{"formula": "2H-aluminum nitride", "case": "substitutional Hg impurity at the Al site (Hg(Al)), charge +1, spin 1, about Cs symmetry, nucleus: Al with 4 N at 1.87 to 1.90 Å, 3.84 Å from the atom with the most spin, mean of 2 alike", "xc": "HSE06 hybrid DFT", "quadrupole coupling eQVzz/h of ²⁷Al [MHz]": -3.03, "field-gradient asymmetry η": 0.30, "net spin on the atom (in its Voronoi cell) [electrons]": 0.004, "net d spin on the atom (in its PAW sphere) [electrons]": 0.003}
{"formula": "disilicon dinitride oxide (Si2N2O)", "sg": "No. 36", "case": "F-Al pair (F(O)–Al(Si)), charge -1, spin 1/2, about C1 symmetry, nucleus: Al with 3 N at 1.83 to 1.87 Å and 1 F at 1.84 Å, part of the defect, 2.86 Å from the atom with the most spin", "xc": "HSE06 hybrid DFT", "remark": "this charge is never the stable one", "quadrupole coupling eQVzz/h of ²⁷Al [MHz]": 9.69, "field-gradient asymmetry η": 0.44, "net spin on the atom (in its Voronoi cell) [electrons]": 0.123, "net s spin on the atom (in its PAW sphere) [electrons]": 0.007, "net p spin on the atom (in its PAW sphere) [electrons]": 0.015, "net d spin on the atom (in its PAW sphere) [electrons]": 0.006}
{"formula": "θ-Al2O3", "sg": "C2/m", "case": "Hf on Al's site next to a vacancy of O, charge 0, spin 1/2, on the Al site with 6 O at a mean 1.93 Å and the O site with 3 Al at a mean 1.79 Å, about Cs symmetry, nucleus: Al with 6 O at 1.86 to 2.02 Å, 3.21 Å from the atom with the most spin, mean of 2 alike", "xc": "DD-PBE0 on HSE06 geometries", "quadrupole coupling eQVzz/h of ²⁷Al [MHz]": 3.40, "net spin on the atom (in its Voronoi cell) [electrons]": 0.002}
{"formula": "C-type yttrium oxide", "case": "substitutional Al impurity at the Y site (Al(Y)), charge +2, spin 1, on the Y site with 6 O at a mean 2.28 Å, about C2 symmetry, nucleus: Al with 4 O at 1.82 to 1.86 Å, part of the defect, 2.89 Å from the atom with the most spin", "xc": "HSE06 hybrid DFT", "quadrupole coupling eQVzz/h of ²⁷Al [MHz]": -1.99, "field-gradient asymmetry η": 0.40, "net spin on the atom (in its Voronoi cell) [electrons]": -0.011, "net s spin on the atom (in its PAW sphere) [electrons]": -0.001, "net p spin on the atom (in its PAW sphere) [electrons]": -0.003, "net d spin on the atom (in its PAW sphere) [electrons]": -0.002}